Simulation summary

gaseous SnH3(OSiMe3)⁻, doublet, anion of: trihydrido(trimethylsiloxo)tin | ωB97X-D3(BJ) | max. Hirshfeld spin on one terminal H atom at the central Sn: 0.19 | Hirshfeld spin population on the trimethylsiloxo ligand: 0.17
gaseous SnH3Ph⁻, doublet, anion of: trihydrido(phenyl)tin | ωB97X-D3(BJ) (remark: the ion is at best metastable) | max. Hirshfeld spin on one terminal H atom at the central Sn: 0.20 | Hirshfeld spin population on the phenyl ligand: 0.06